Task: estimate the PET-OMat-S (machine-learned potential) result for In3Al2As4Sb in R3m.
Answer: lowest ω_opt(Γ) (< 0 if imaginary) 30.04 cm^-1

Task: estimate the SevenNet-0 (machine-learned potential) result for GaFeMnAs in P21.
Answer: lowest ω_opt(Γ) (< 0 if imaginary) 82.81 cm^-1

Q: What does PET-OMAD-S (machine-learned potential) give for Ga2CS in R3m?
A: The lowest ω_opt(Γ) (< 0 if imaginary) is 100.5 cm^-1.

Q: What does DFT (PBEsol) give for BiSbSTe2 in Pm?
A: The lowest ω_opt(Γ) (< 0 if imaginary) is 36.62 cm^-1.

Q: What does PET-OMat-S (machine-learned potential) give for Ge2BiSbTe5 in Cm?
A: The lowest ω_opt(Γ) (< 0 if imaginary) is -66.37 cm^-1.

Q: What does PET-MAD-S 1.6 (machine-learned potential) give for TaZrB2 in R-3m?
A: The lowest ω_opt(Γ) (< 0 if imaginary) is 167.6 cm^-1.

Task: estimate the EAM (force field) result for Mo2W5 in C2/m.
Answer: lowest ω_opt(Γ) (< 0 if imaginary) 133.5 cm^-1

Task: estimate the SevenNet-0 (machine-learned potential) result for Zn2Mg3O5 in C2/m.
Answer: lowest ω_opt(Γ) (< 0 if imaginary) 122.5 cm^-1

Task: estimate the PET-MAD-S 1.6 (machine-learned potential) result for Ga5PAs4 in R3m.
Answer: lowest ω_opt(Γ) (< 0 if imaginary) 45.52 cm^-1

Q: What does DFT (PBEsol) give for Zn2Cd2MgTe5 in Imm2?
A: The lowest ω_opt(Γ) (< 0 if imaginary) is 25.90 cm^-1.

Task: estimate the DFT (PBE) result for AlSc2YN4 in R3m.
Answer: lowest ω_opt(Γ) (< 0 if imaginary) 116.7 cm^-1

Q: What does DFT (PBEsol) give for Al3P2As in P3m1?
A: The lowest ω_opt(Γ) (< 0 if imaginary) is 74.25 cm^-1 and the average high-frequency dielectric constant is 8.708.

Task: estimate the MACE-MPA-0 (machine-learned potential) result for CoMnV2 in P4/mmm.
Answer: lowest ω_opt(Γ) (< 0 if imaginary) 141.9 cm^-1

Task: estimate the MACE-MPA-0 (machine-learned potential) result for MnNbGe4 in C2/m.
Answer: lowest ω_opt(Γ) (< 0 if imaginary) 91.25 cm^-1

Task: estimate the SevenNet-l3i5 (machine-learned potential) result for Ni3Pd2 in I4/mmm (remark: doubtful: it relaxed to a cell whose proportions differ from the given one's by over 8%).
Answer: lowest ω_opt(Γ) (< 0 if imaginary) 73.17 cm^-1

Task: estimate the MACE-MPA-0 (machine-learned potential) result for FeTaSc in Fmmm.
Answer: lowest ω_opt(Γ) (< 0 if imaginary) 82.86 cm^-1